Simulation summary

r2SCAN with spin-orbit coupling predicts that the mercury gallium telluride HgGa2Te2 (R-3m, #166) has a spin splitting at the top of the valence band with the r2SCAN meta-GGA of 0.000 meV, a VBM k-linear spin-splitting strength (r2SCAN+SOC) of 0.00 eV Å, a Rashba contribution to the spin texture at the valence band edge (r2SCAN) of 0.00 %, a CBM spin splitting (r2SCAN) of 0.000 meV and a linear spin-splitting coefficient at the conduction band minimum (r2SCAN) of 0.00 eV Å.